Computed values

formula	system	functional	remark	initial-state gallium 1s core-electron binding energy minus its mean value in the film without defects [eV]	initial-state chemical shift of the Ga 1s XPS binding energy from the same atom's defect-free value [eV]
melt-quenched amorphous InGaZnO4 (quench rate 270 K/ps)	Ga atom (neighbours O at 1.81, 1.84 and 1.94 Å; H at 1.54 Å; nearest metal In at 2.94 Å; 1.54 Å from the defect) at an O vacancy holding one H (charge -1; as H on metal; the missing O was bonded to 2 In and 1 Ga; nearest metals In at 1.8 Å, Ga at 2.1 Å, In at 2.4 Å, In at 3.5 Å and Ga at 3.5 Å)	r2SCAN meta-GGA	not checked against measurements; a learned potential made the glass; it may ionize in a larger cell; metals trap two of the electrons, and in HSE06 such forms are almost never as stable as charge +1; without the cell's charged background, about 0.2 eV higher per unit of positive charge; with the core hole its sign may differ	-0.22	-0.09
Ga2O3 (amorphous)	Ga atom (bonded to 4 O; to 5 O without the defect; 3.21 Å from the defect) at an O vacancy (charge 0; the missing O was bonded to 3 Ga; nearest metals Ga at 1.7 Å, Ga at 1.9 Å, Ga at 3.1 Å, Ga at 3.2 Å and Ga at 3.7 Å)	r2SCAN meta-GGA	not checked against measurements; a learned potential made the glass; includes a lasting rearrangement of the glass; with the core hole its sign may differ	0.70	0.18
amorphous In-Ga mixed oxide with a molar In-to-Ga ratio of 1:5	Ga atom (bonded to 5 O; to 4 O without the defect; 3.30 Å from the defect) at an O vacancy holding one H (charge -1; as H on metal; the missing O was bonded to 3 Ga; nearest metals Ga at 1.8 Å, Ga at 1.9 Å, Ga at 2.2 Å, Ga at 3.3 Å and Ga at 3.9 Å)	r2SCAN meta-GGA	not checked against measurements; a learned potential made the glass; metals trap two of the electrons, and in HSE06 such forms are almost never as stable as charge +1; without the cell's charged background, about 0.2 eV higher per unit of positive charge; with the core hole its sign may differ	0.01	-0.34
amorphous InGaZnO_x (In/Ga/Zn molar ratio 2/3/1)	Ga atom (bonded to 4 O; 3.04 Å from the defect) at interstitial H (charge -1; as H on metal; nearest metals Ga at 1.8 Å, In at 2.0 Å, Ga at 2.8 Å, Ga at 3.0 Å and Ga at 3.2 Å)	r2SCAN meta-GGA	not checked against measurements; a learned potential made the glass; usually not the lowest form at this charge; without the cell's charged background, about 0.2 eV higher per unit of positive charge; with the core hole its sign may differ	-0.20	-0.10